DFT results

intermetallic V5Ru2Fe [I4/mmm], (100) surface plane, 10.3 Å thick; DFT (PBEsol); density of states within about 0.2 eV of the Fermi level 0.993 states/eV per atom